We ran r²SCAN+U on CePO4 [P6222] (remark: the magnetic order is undecided) and found that its largest atomic moment is 0.96 μB, its magnetisation is 0.04 T and its lead of parallel spins over the best other order is 0.0 meV per magnetic atom.

When AlVGe [Fdd2] is calculated with r²SCAN+rVV10, the largest atomic moment is 0.86 μB, the magnetisation is 0.00 T, the size of the spin polarisation at Fermi level is 0.00 % and the lead of parallel spins over the best other order is -11 meV per magnetic atom.

We ran r²SCAN+rVV10 on Rb2Co3Ni6In6Sn5 [R3m] (remark: the magnetic order is undecided) and found that its largest atomic moment is 1.74 μB, its magnetisation is 0.12 T, its size of the spin polarisation at Fermi level is 6 % and its lead of parallel spins over the best other order is 0.0 meV per magnetic atom.

We ran HSE06 on TaNiBiSrO$_{6}$ [Pc] and found that its largest atomic moment is 1.73 μB, its magnetisation is 0.00 T and its lead of parallel spins over the best other order is -4.2 meV per magnetic atom.

We ran r2SCAN on ZnIr$_{4}$Ni$_{3}$ [P$\bar{6}$m2] and found that its largest atomic moment is 0.93 μB, its magnetisation is 0.51 T, its size of the spin polarisation at Fermi level is 51 % and its lead of parallel spins over the best other order is 24 meV per magnetic atom.

When MnLi$_{31}$O$_{8}$SCl$_{15}$ [P4mm] is calculated with r2SCAN (remark: the magnetic order is undecided), the largest atomic moment is 3.93 μB, the magnetisation is 0.08 T and the lead of parallel spins over the best other order is 0.0 meV per magnetic atom.

When VAl$_{2}$CoO$_{6}$ [R3] is calculated with r2SCAN, the largest atomic moment is 2.44 μB, the magnetisation is 0.00 T and the lead of parallel spins over the best other order is -10 meV per magnetic atom.

When NaCu3Re4O12 [Im-3] is calculated with r2SCAN (remark: the magnetic order is undecided), the largest atomic moment is 1.09 μB, the magnetisation is 0.11 T, the size of the spin polarisation at Fermi level is 100 % and the lead of parallel spins over the best other order is -138.3 meV per magnetic atom.

When Be$_{2}$MnP$_{2}$ [P$\bar{4}$m2] is calculated with r2SCAN, the largest atomic moment is 3.98 μB, the magnetisation is 0.00 T and the lead of parallel spins over the best other order is -194 meV per magnetic atom.

When Mn$_{2}$Hf [P6$_{3}$/mmc] is calculated with r2SCAN, the largest atomic moment is 3.19 μB, the magnetisation is 0.00 T and the size of the spin polarisation at Fermi level is 0.00 %.

When V$_{4}$Ti$_{3}$CoS$_{14}$ [P3] is calculated with r2SCAN, the largest atomic moment is 2.21 μB, the magnetisation is 0.09 T and the lead of parallel spins over the best other order is -45 meV per magnetic atom.

When Ta$_{4}$Ir$_{4}$Sr$_{4}$Ba$_{3}$KO$_{24}$ [P$\bar{3}$m1] is calculated with r2SCAN (remark: the magnetic order is undecided), the largest atomic moment is 0.18 μB, the magnetisation is 0.02 T and the lead of parallel spins over the best other order is 0.0 meV per magnetic atom.

We ran r2SCAN on ZnNiCe [P$\bar{6}$2m] and found that its largest atomic moment is 0.37 μB, its magnetisation is 0.09 T, its size of the spin polarisation at Fermi level is 20 % and its lead of parallel spins over the best other order is 4 meV per magnetic atom.

When NiNaSi$_{2}$O$_{6}$ [C2/c] is calculated with r2SCAN (remark: the magnetic order is undecided), the largest atomic moment is 0.98 μB, the magnetisation is 0.11 T and the lead of parallel spins over the best other order is 2 meV per magnetic atom.

When V$_{8}$GaNi$_{7}$Sr$_{2}$Ba$_{2}$O$_{32}$ [P1] is calculated with r²SCAN+U, the largest atomic moment is 1.68 μB and the magnetisation is 0.00 T.

We ran r2SCAN on GaAgZrSc [F$\bar{4}$3m] and found that its largest atomic moment is 0.41 μB, its magnetisation is 0.17 T, its size of the spin polarisation at Fermi level is 13 % and its lead of parallel spins over the best other order is 13 meV per magnetic atom.

We ran r²SCAN+U on Ni7Ti9O24 [P1] (remark: the magnetic order is undecided) and found that its largest atomic moment is 1.70 μB and its magnetisation is 0.11 T.

We ran r2SCAN on Pt$_{9}$Ni$_{5}$Co$_{4}$ [Cmmm] and found that its largest atomic moment is 2.22 μB, its magnetisation is 0.77 T, its size of the spin polarisation at Fermi level is 65 % and its lead of parallel spins over the best other order is 6 meV per magnetic atom.

We ran r²SCAN+U+rVV10 on Cr$_{9}$Si$_{2}$O$_{15}$(CH$_{3}$)$_{2}$(BO$_{3}$) [P$\bar{1}$] and found that its largest atomic moment is 2.38 μB, its magnetisation is 0.00 T and its lead of parallel spins over the best other order is -89 meV per magnetic atom.

When Rh$_{4}$CoFe$_{3}$ [Im$\bar{3}$m] is calculated with r2SCAN, the largest atomic moment is 3.43 μB, the magnetisation is 1.79 T, the size of the spin polarisation at Fermi level is 73 % and the lead of parallel spins over the best other order is 126 meV per magnetic atom.

When V$_{3}$O [C2/m] is calculated with r2SCAN, the largest atomic moment is 0.74 μB, the magnetisation is 0.00 T, the size of the spin polarisation at Fermi level is 0.00 % and the lead of parallel spins over the best other order is -5 meV per magnetic atom.

When CoEuP [P6$_{3}$/mmc] is calculated with r2SCAN, the largest atomic moment is 6.70 μB, the magnetisation is 1.18 T and the size of the spin polarisation at Fermi level is 79 %.

We ran r²SCAN+rVV10 on Ga$_{5}$Co$_{4}$K [P4/nmm] and found that its largest atomic moment is 1.06 μB, its magnetisation is 0.00 T and its size of the spin polarisation at Fermi level is 0.00 %.

We ran r2SCAN on CoMgP [Pnma] and found that its largest atomic moment is 0.53 μB, its magnetisation is 0.00 T, its size of the spin polarisation at Fermi level is 0.00 % and its lead of parallel spins over the best other order is -4.8 meV per magnetic atom.

When Fe$_{5}$Ge$_{2}$B [I4/mcm] is calculated with r2SCAN (remark: the magnetic order is undecided), the largest atomic moment is 2.40 μB, the magnetisation is 1.43 T, the size of the spin polarisation at Fermi level is 45 % and the lead of parallel spins over the best other order is 1 meV per magnetic atom.

We ran r²SCAN+U+rVV10 on Ni$_{2}$CsSiAsO$_{7}$ [R$\bar{3}$] and found that its largest atomic moment is 1.67 μB, its magnetisation is 0.00 T and its lead of parallel spins over the best other order is -2.9 meV per magnetic atom.

We ran r2SCAN on Co$_{3}$Fe$_{2}$P [P$\bar{3}$m1] and found that its largest atomic moment is 3.13 μB, its magnetisation is 1.98 T, its size of the spin polarisation at Fermi level is 56 % and its lead of parallel spins over the best other order is 111.7 meV per magnetic atom.

When Sn$_{3}$GaMnAg$_{7}$Te$_{4}$Se$_{8}$ [P1] is calculated with r²SCAN+rVV10, the largest atomic moment is 4.23 μB, the magnetisation is 0.00 T and the lead of parallel spins over the best other order is -4 meV per magnetic atom.

We ran r²SCAN+U on MgMn3Mo4O16 [C2/m] and found that its largest atomic moment is 4.18 μB, its magnetisation is 0.00 T and its lead of parallel spins over the best other order is -5 meV per magnetic atom.

We ran r2SCAN on AlCoRh$_{2}$ [Fm$\bar{3}$m] and found that its largest atomic moment is 2.23 μB, its magnetisation is 0.69 T, its size of the spin polarisation at Fermi level is 81 % and its lead of parallel spins over the best other order is 66.5 meV per magnetic atom.

We ran r2SCAN on Tl4RhRu3O14 [Pmna] (remark: the magnetic order is undecided) and found that its largest atomic moment is 1.23 μB, its magnetisation is 0.00 T, its size of the spin polarisation at Fermi level is 0.00 % and its lead of parallel spins over the best other order is -10 meV per magnetic atom.

We ran r²SCAN+U on Ni$_{6}$GeO$_{8}$ [Fm$\bar{3}$m] and found that its largest atomic moment is 1.67 μB, its magnetisation is 0.00 T and its lead of parallel spins over the best other order is -98.5 meV per magnetic atom.